Computed values

the 180° DW on (10-10) in wurtzite-type SiC (IDB* polarity boundary, zigzag orientation) was studied in r2SCAN+rVV10 (remark: not checked against measurements; small changes of the gap are unreliable), where its calculated band-gap energy (of a single domain, on the supercell's k-mesh) equals 2.68 eV, its calculated band-gap energy (with the walls, on the supercell's k-mesh) equals 2.71 eV, its valence band maximum relative to that of a single domain equals 0.01 eV and its conduction band offset relative to a single domain equals 0.05 eV. Within hybrid DFT (HSE06), t-HfO<sub>2</sub>:Be (P42/nmc) with 6.25% Be on the cation sublattice and 3.12% charge-compensating V_O on the O sublattice (zero stress, one Hf<sub>30</sub>Be<sub>2</sub>O<sub>62</sub> special quasirandom structure (SQS)) (remark: not checked against measurements; the tetragonal cell is distorted, and is tetragonal only on average) is found to have a calculated band-gap energy (counting any defect levels) of 5.82 eV. Within HSE06 on r2SCAN+rVV10 geometries, polar orthorhombic Hf<sub>0.5</sub>Zr<sub>0.5</sub>O<sub>2</sub> (space group 29) with cation-site Ca at 3.12% and compensating O vacancies on 1.56% of the O sublattice (Zr<sub>16</sub>Hf<sub>15</sub>CaO<sub>63</sub> SQS (one configuration), (111) film strained biaxially by 0%, collective polarization reversal, anions crossing the cation planes, Pbcm-mediated) is found to have a calculated band-gap energy (at the transition state) of 4.91 eV. Within HSE06 on r2SCAN+rVV10 geometries, a bilayer of α-In2Se3-type Ga2S3 (fourfold side up) on α-In2Se3-type Ga2S3 (fourfold side down) in AbBcA BaCcB stacking (sites lettered from the bottom, anions in capitals) (remark: not checked against measurements) is found to have a calculated band-gap energy of 2.66 eV.